| compound | space group | method | result |
|---|---|---|---|
| antimony trifluoride | P212121 | DFT (r2SCAN) | electron mass parallel to the a-axis 1.3 m0; me* along c 1.4 m0; effective mass of electrons along the crystallographic b axis 5.7 m0 |
| intermetallic TaRh2Cu | P4/mmm | DFT (r2SCAN) | resistivity–mean free path product along the worst axis 33.6 ×10⁻¹⁶ Ω m² |